Simulation summary

hexagonal TiZnO3 / r2SCAN meta-GGA (remark: without LO-TO splitting) / highest zone-center phonon frequency 705 cm-1